## AgNi2Cl6 [C2/m, no. 12]
DFT-r2SCAN results
V/N: 22.2 Å³ per atom